Q: What does r2SCAN meta-GGA give for MgCa₅Te₄S₂ in C2/m, No. 12 (remark: doubtful: the cell and its end members may not have kept one structure)?
A: The energy of mixing from Ca5MgS6 and Ca5MgTe6 in the C2/m structure is 52.56 meV/atom.

Q: What does vdW-DF-cx give for Ta₃AlB₈ (tantalum aluminum boride) in P6/mmm, No. 191 (remark: doubtful: the average over energy may be far from the value at the Fermi level itself, and can even change the other way)?
A: The density of states within about 0.4 eV of the Fermi level is 0.240 states/eV per atom.